Simulation summary

According to PBEsol, a (010)-oriented SrZn2Si2 surface [#44] (8.9 Å slab) (remark: doubtful) has a density of states within about 0.2 eV of the Fermi level of 0.353 states/eV per atom.

According to PBE, the (001) facet of cobalt monoboride (CoB) [#62] (3.9 Å slab) has a density of states within about 0.2 eV of the Fermi level of 1.175 states/eV per atom.

According to PBEsol, a (10-10)-oriented Ta2NbN3 surface [#190] (9.0 Å slab) has a density of states within about 0.2 eV of the Fermi level of 0.522 states/eV per atom.

At the PBE level, the (001) surface of Li2MnCoAs2 [P-4m2] (12.4 Å film) (remark: doubtful) shows a density of states within about 0.2 eV of the Fermi level of 0.552 states/eV per atom, a spin polarisation near the Fermi level of -3.66 % and a largest spin moment on one atom of 2.468 μB.

At the r²SCAN+rVV10 level, a (10-10)-oriented NiAs-type chromium antimonide surface [#194] (13.7 Å slab) shows a density of states within about 0.2 eV of the Fermi level of 0.394 states/eV per atom, a spin polarisation near the Fermi level of 67.61 % and a largest spin moment on one atom of 3.417 μB.

At the r2SCAN level, a (11-20)-oriented NbSi3C4 surface [#160] (4.7 Å slab) shows a density of states within about 0.2 eV of the Fermi level of 0.155 states/eV per atom.

At the r2SCAN level, Pt2Mo-type VNi2 [#71] shows a density of states within about 0.2 eV of the Fermi level of 0.776 states/eV per atom and a mean Fermi velocity of 3.799 10⁵ m/s.

According to LDA, a (10-10)-oriented NiFe surface [#166] (3.6 Å slab) has a density of states within about 0.2 eV of the Fermi level of 1.214 states/eV per atom, a spin polarisation near the Fermi level of -70.16 % and a largest spin moment on one atom of 2.954 μB.